At the HISS level, V_O + 2 Cl near the amorphous SiO2/amorphous InGaZnO4 interface, model 2 (1.2 Å into the a-InGaZnO4 from interface 1) (remark: one site in one model; a metastable level in HSE06; includes a wider rearrangement of the stack; the same calculation in HSE06 missed its lab check) shows a transition level above valence band of amorphous InGaZnO4 (+2/+1) of 2.28 eV and a transition level above valence band of amorphous InGaZnO4 (+1/0) of 1.01 eV.